| compound | system | theory | remark | shortest distance from the molecule's Ru to an inhibitor's H [Å] | height of the precursor's Ru above the undisturbed layer's top heavy atom [Å] | net Bader charge of the adsorbed molecule [e] |
|---|---|---|---|---|---|---|
| a-Ta<sub>2</sub>O<sub>5</sub> (4.7 OH/nm²) | bis(ethylcyclopentadienyl)ruthenium adsorbed on a full inhibitor layer of acetic acid (bound by AcOH + OH* → C2H3O2* + H2O; 3.9 per nm²), slab cell with a surface area of 1.27 nm² | r2SCAN+rVV10 | one patch of a glass that a learned potential made; the slab has a lower form | 2.94 | 0.1 | 0.04 |
| a-HfO<sub>2</sub> (6.7 OH/nm²) | bis(ethylcyclopentadienyl)ruthenium adsorbed on a full inhibitor layer of butanethiol (bound by BuSH + OH* → C4H9S* + H2O; 3.3 per nm²), slab cell with a surface area of 1.19 nm² | r2SCAN+rVV10 | one patch of a glass that a learned potential made | 3.07 | 0.5 | 0.01 |